Simulation summary

Task: estimate the PET-MAD-S 1.6 (machine-learned potential) result for rhombohedral Sc2HfN2 (space group R-3m).
Answer: bulk modulus B 132 GPa

Task: estimate the PBEsol result for In4Al2As3Sb3 (space group P3m1).
Answer: bulk modulus B 51 GPa

Task: estimate the PBEsol result for CuAlGaO4 (space group Imma).
Answer: bulk modulus B 187 GPa

Q: What does PBEsol give for orthorhombic Sc2Se2Te (space group Immm)?
A: The bulk modulus B is 45 GPa.

Q: What does MACE-MPA-0 (machine-learned potential) give for tetragonal TaRu2Ag (space group I-4m2)?
A: The bulk modulus B is 215 GPa.

Task: estimate the PET-OMat-S (machine-learned potential) result for tetragonal Zr4PdHg (space group P4/mmm).
Answer: bulk modulus B 102 GPa

Q: What does PBEsol give for orthorhombic Hf4CN3 (space group Pmmm) (remark: doubtful: two programs disagree under PBEsol)?
A: The bulk modulus B is 275 GPa.

Q: What does PBEsol give for tetragonal Rb2LiOCl (space group P4/mmm)?
A: The bulk modulus B is 28 GPa.

Q: What does PBEsol give for tetragonal Sr4PbTe5 (space group I4/mmm)?
A: The bulk modulus B is 37 GPa.

Task: estimate the EAM (force field) result for orthorhombic Fe4Pd3Pt (space group C222).
Answer: bulk modulus B 181 GPa

Task: estimate the PBEsol result for CdGaAsSe (space group R3m).
Answer: bulk modulus B 59 GPa

Task: estimate the GAM result for tetragonal ordered Rb0.5K1.5S (space group P-4m2).
Answer: bulk modulus B 18 GPa

Task: estimate the HSE06 result for tetragonal YZrAs (space group P4/nmm).
Answer: bulk modulus B 99 GPa

Q: What does PBEsol give for monoclinic Rb2NaTlI4 (space group P2/m)?
A: The bulk modulus B is 14 GPa.

Q: What does PET-OMat-S (machine-learned potential) give for Cd2MgS2Te (space group P3m1)?
A: The bulk modulus B is 45 GPa.

Task: estimate the PBEsol result for rhombohedral AuScS2 (space group R-3m).
Answer: bulk modulus B 70 GPa

Task: estimate the PET-OMat-S (machine-learned potential) result for tetragonal B7N4As3 (space group I-4m2).
Answer: bulk modulus B 218 GPa

Q: What does MACE-MPA-0 (machine-learned potential) give for monoclinic Hg2Ag3 (space group C2/m)?
A: The bulk modulus B is 67 GPa.

Task: estimate the PBEsol result for monoclinic Rb4H4TeS3 (space group Cm).
Answer: bulk modulus B 17 GPa

Task: estimate the Stillinger-Weber (force field) result for orthorhombic ordered Cd0.2Hg0.8Se (space group Imm2).
Answer: bulk modulus B 52 GPa

Task: estimate the MACE-MPA-0 (machine-learned potential) result for CsRb3H4Se4 (space group P1) (remark: doubtful: it relaxed to a cell whose proportions differ from the given one's by over 8%).
Answer: bulk modulus B 13 GPa

Task: estimate the PBEsol result for monoclinic In2GeBr2I2 (space group C2/m).
Answer: bulk modulus B 20 GPa

Q: What does PBEsol give for La2RhAuC (space group P4/mmm)?
A: The bulk modulus B is 104 GPa.

Task: estimate the PBEsol result for Mg2ZrGeN4 (space group Pmn21).
Answer: bulk modulus B 138 GPa

Task: estimate the PET-OMAD-S (machine-learned potential) result for tetragonal ScYN2 (space group P4/nmm).
Answer: bulk modulus B 177 GPa

Q: What does PBEsol give for orthorhombic TiMo2RuN2 (space group Imm2)?
A: The bulk modulus B is 281 GPa.

Q: What does PET-OMat-S (machine-learned potential) give for monoclinic PdPtAuCu2 (space group Cm)?
A: The bulk modulus B is 162 GPa.

Q: What does AM05 give for cubic SnCuGe (space group F-43m)?
A: The bulk modulus B is 89 GPa.

Task: estimate the PET-OMAD-S (machine-learned potential) result for ScTa2Ru3 (space group P4/mmm).
Answer: bulk modulus B 204 GPa

Q: What does PET-OMat-S (machine-learned potential) give for Ta3V2CN4 (space group P-6m2)?
A: The bulk modulus B is 332 GPa.

Task: estimate the PBEsol result for hexagonal Rb4Na2PAs (space group P-6m2).
Answer: bulk modulus B 15 GPa

Task: estimate the PBEsol result for trigonal ordered Hg0.25Zn0.75Te (space group P3m1).
Answer: bulk modulus B 47 GPa